Calculated properties

1. Mg₂Ir₅SiB₂ [P4/mbm, tetragonal]: r2SCAN formation energy -0.65 eV/atom
2. ML GeSe supported on WSi₂(110): r²SCAN+rVV10 unrelaxed work of separation 1.54 J/m², spacing 2.67 Å, work function of the contact 4.29 eV, change of vacuum level on adding the sheet -0.128 eV
3. AlAs(110) deposited on BeSe(100): r²SCAN+rVV10 work of separation 0.605 J/m², shortest distance across 2.22 Å, interface dipole -1.12 eV
4. Pnma YScO3(001) on F-43m ZnSe(110): r²SCAN+rVV10 with HSE06 band edges valence offset (film less substrate) -1.38 eV, conduction offset (film less substrate) 2.58 eV
5. Im-3m W(110) on P63mc MgTe(10-10), fit 3: r²SCAN+rVV10 (remark: this method failed a lab check: work of separation) work of separation 1.50 J/m²
6. Bi₂GeO₅(100) deposited on TlCl(110), lattice match 3: r²SCAN+rVV10 work of separation 0.478 J/m², shortest distance across 2.56 Å, interface dipole 0.897 eV
7. NiSb(101̄0)/cubic LaAlO₃(110) interface, lattice match 2: r²SCAN+rVV10 with HSE06 band edges (remark: this method failed a lab check: a barrier's change between two metals on one substrate) electron barrier 1.50 eV, hole barrier 3.37 eV
8. LaOF(100) grown on AgAlSe₂(101): r²SCAN+rVV10 with HSE06 band edges valence offset (film less substrate) -1.19 eV, conduction offset (film less substrate) 2.89 eV